First-principles data

Q: What does r2SCAN+rVV10 give for a Cl atom (bonded to Si of the surface) of reacted MoCl5 (split into Cl4Mo (on Ni and Si) and Cl (on Si)) on clean NiSi(010) (Pnma setting, b the shortest axis) (coverage 0.89 × 10¹⁴ cm⁻²) (remark: the thin slab distorts; the surface is metastable, as it has a lower form; other products may be lower)?
A: The Cl–Si(surf) bond length is 2.08 angstrom and the vertical position with respect to the top non-H surface atom prior to adsorption is 2.1 angstrom.

Task: estimate the r2SCAN on HSE06 geometries result for interstitial Sc in diamond cubic silicon (charge +2, spin 1/2, about C3v symmetry, nucleus: Si with 4 Si at 2.33 to 2.48 Å and 1 Sc at 2.49 Å, 2.49 Å from the atom with the most spin) (remark: the isotropic part lacks core polarization).
Answer: ²⁹Si a_iso -60.7 MHz and anisotropic ²⁹Si hyperfine constant b (A∥ = a + 2b) -4.15 MHz

Q: What does r2SCAN+rVV10 give for the etch step CH3Cl(g) → CH3 (on 1 O) + Cl (on 1 W) (CH3Cl breaking its C-Cl bond) on bare monoclinic WO3(001) (1.08 nm² cell)?
A: The Cl-C separation at the saddle point (bond broken in the reaction) is 2.44 angstrom and the lower limit of the imaginary vibrational frequency at the transition state is 568 1/cm.

Q: What does HSE06 on r2SCAN geometries give for an O atom (neighbours Ga at 1.94 Å (which has 5 O), Ga at 1.97 Å (3 O), Zn at 1.99 Å (4 O), Zn at 2.15 Å (5 O); 2.97 Å from the defect) at an O vacancy (charge +1; the missing O was bonded to 1 In and 2 Ga; nearest metals Ga at 1.7 Å, In at 2.0 Å, Ga at 2.4 Å, Zn at 2.7 Å and Ga at 3.6 Å) in amorphous phase of In-Ga-Zn-O with 1:2:1 cation stoichiometry (remark: a learned potential made the glass; this form is never the stable one in HSE06)?
A: The s-channel spin population in the atom's projector augmented-wave sphere is 0.004 electrons and the p-electron spin moment of the atom within its PAW sphere is 0.047 electrons.

Q: What does ωB97M-V/SMD//B3LYP-D4 give for the third intermediate in the aqueous cleavage of the Si-N bond of SiF3-NHSiH3 (a cluster model of silicon nitride) by HF2⁻ with NH4⁺ (3 further explicit waters, etchant at 1 mol/L, its parts already together, associative path; at this point: adduct)?
A: The Si-N Wiberg bond order (bond to the leaving group) is 0.43, the IAO-derived charge of the silicon center is 1.99 e and the IAO partial charge of the leaving nitrogen atom is -0.94 e.

Q: What does RPBE on r2SCAN+rVV10 geometries give for (001)-oriented polar orthorhombic Hf₀.₅Zr₀.₅O₂ (space group Pca2_1) between short-circuited (110)-oriented tungsten electrodes (8 cation planes thick, ordered alloy, bcc W strained to fit the film, abrupt single-domain model, polarization counted from cubic fluorite, with Nb in place of all the outermost cations and 1/2 O added for each outermost cation at its top interface, polarized toward the top interface) (remark: the same calculation in HSE06 missed its lab check)?
A: The Schottky barrier for electrons ΦBn (P away from the contact) is 1.38 eV, the electron barrier Φe at the interface with positive bound polarization charge is 1.36 eV, the hole Schottky barrier height with polarization pointing away from the interface is 2.77 eV and the Schottky barrier for holes ΦBp (P toward the contact) is 2.79 eV.

Q: What does r2SCAN+rVV10//rev-vdW-DF2 give for cyclo[CH2CH2CH2CH2CH2CH] adsorbed on Rh(211) (remark: the same calculation in rev-vdW-DF2 missed its lab check; the slab's lower magnetic state isn't used)?
A: The formation energy relative to CH₄(g) and H₂(g) is 3.73 eV.

Q: What does r2SCAN+rVV10 give for the reaction Si-O + H2 → Si-H + H-O of one molecule with one Si-O bond in OSG (SiCOH) with one methyl group per three Si atoms (modeled as Si₃₀C₁₀O₅₅H₃₀) (in the reactant complex for cleavage of one typical Si–O bond (length 1.6 Å, Si–O–Si angle 164°, Si center bound to 4 O, departing O to 2 Si)) (remark: the glass is a bond-switching model)?
A: The Bader atomic charge Q of the attacked silicon centre is 3.28 e, the Bader effective charge of the departing O atom is -1.64 e, the QTAIM charge of the molecule's attacking H atom is -0.01 e and the AIM charge on the hydrogen atom being transferred is 0.01 e.

Task: estimate the HSE06 on r2SCAN geometries result for an O atom (bonded to 2 In and 1 Ga at 1.90 to 2.18 Å) in reduced-density amorphous InGaZnO₄ (ρ = 5.53 g cm⁻³) (no defects, quench #6) (remark: such values missed their lab check; a learned potential made the glass).
Answer: ¹⁷O quadrupolar coupling constant C_Q 5.87 MHz

Q: What does r2SCAN+rVV10 give for wz-AlN with a cation-site Sc concentration of 25% ((0001) film, 0% biaxial strain, one Al₃₆Sc₁₂N₄₈ SQS) (remark: this method missed its lab check)?
A: The thickness coupling coefficient kt² is 16.1 %.

Q: What does ωB97M-V//ωB97X-D3(BJ) give for the electron-induced heterolytic cleavage MnOBr → MnO⁺ + Br⁻ in the gas phase (remark: not checked against measurements; spin-contaminated)?
A: The thermodynamic threshold (T = 0 K) is 8.46 eV.

Task: estimate the LC-ωPBE-D3(BJ)/SMD//B3LYP-D4 with no outer waters and a literature proton hydration energy result for the reaction [Ru(NH₃)₄(H₂O)₂]³⁺ ⇌ [Ru(NH₃)₄(OH)(H₂O)]²⁺ + H⁺ in aqueous solution (remark: the same calculation in ωB97M-V/SMD missed its lab check; the method's mean absolute error on like measurements is 4.1 log units).
Answer: −log Ka at 25 °C 1.8

Task: estimate the transition-state theory on r2SCAN+rVV10 result for the reaction Ru(tmm)(CO)3 → Ru(tmm)(CO)2* + CO* (Ru(tmm)(CO)3 = tricarbonyl(trimethylenemethane)ruthenium) at a full inhibitor layer of bis(dimethylamino)dimethylsilane (bound by SiMe2(NMe2)2 → SiC4H12N* + C2H6N*; 1.1 per nm²) on clean TiN(100) surface (1.78 nm² surface unit cell, gas-phase pressure of 10 Pa) (remark: not checked against measurements; its electronic state is in doubt; no saddle was found; the product can fall back, so it assumes a further step that takes 1 s; the products lie above the transition state; with estimated vibrations).
Answer: log10 of the net rate per site in s⁻¹ at 150 °C, ignoring competing reactions -16.7, log10 of the net rate per site in s⁻¹ at 250 °C, ignoring competing reactions -16.1 and log10 of the net rate per site in s⁻¹ at 350 °C, ignoring competing reactions -15.7

Q: What does scalar-relativistic r2SCAN give for an isolated pair of neutral Br and Pb atoms (lowest electronic state found, classical scattering by the repulsive part of the potential, Br striking Pb at rest, by laboratory energy) (remark: not checked against measurements)?
A: The elastic stopping cross section at 139 eV is 299 eV Å², the elastic stopping cross section at 416 eV is 573 eV Å², the elastic stopping cross section at 1386 eV is 1090 eV Å² and the elastic stopping cross section at 4157 eV is 1780 eV Å².

Task: estimate the r2SCAN-D4//PBE0-D3(BJ) result for the gas-phase reaction TaF4(NEt2) → TaF4(NHEt) + C2H4 (remark: not checked against measurements).
Answer: single-step enthalpy barrier at 298 K 268.5 kJ mol⁻¹

Task: estimate the PBE0-D3(BJ)//ωB97X-D3(BJ) result for the gas-phase dissociative ionization e⁻ + MnCpF → MnF + Cp⁺ + 2 e⁻ (remark: not checked against measurements).
Answer: thermodynamic threshold (T = 0 K) 11.42 eV